Simulation summary

vlasovite (Na₂ZrSi₄O₁₁) in C2/c
functional: r2SCAN
calculated bandgap: 5.3 eV

Mo₃Se₄S₂ in P3m1
functional: r²SCAN+rVV10
calculated bandgap: 0.6 eV

W3Se2S4 in P-6m2
functional: r²SCAN+rVV10
calculated bandgap: 1.1 eV

Cu2HgSnTeS3 in Cm
functional: r2SCAN
calculated bandgap: 0.0 eV

Ca2ZnAsN in P21/m
functional: r2SCAN
calculated bandgap: 1.0 eV

Ag₃VSeS₃ in R3m
functional: r²SCAN+rVV10
calculated bandgap: 0.8 eV

CaTiTeO6 in P312
functional: r2SCAN
calculated bandgap: 3.1 eV

Zn₂Fe₃CrO₈ in R3̄m
functional: r²SCAN+U
calculated bandgap: 1.8 eV